With r²SCAN+SOC, we obtain for Ti4Pd (I4/mmm) a V/N of 16.5 A^3/atom.
With optB88-vdW, we obtain for Ga3PAsSb (C2221) (remark: doubtful: the gap is so narrow that the bands may be crossed or inverted) a theoretical direct gap Eg,dir of 0.079 eV.